crystal, functional, result
c-[C(CHC)CCHCHCH] adsorbed on Ni2Al3(10-11) with Al termination, rev-vdW-DF2, shortest bond from adsorbate C to surface Al 1.97 Å; longest C-C bond length within the adsorbate 1.46 Å
CH3C(CH3)NH surface species on a NiAl(100) slab with aluminum termination, rev-vdW-DF2, shortest bond from adsorbate C to surface Al 2.13 Å; shortest bond from adsorbate N to surface Al 1.96 Å; C-C bond length within the adsorbate 1.53 Å; C-N bond length within the adsorbate 1.52 Å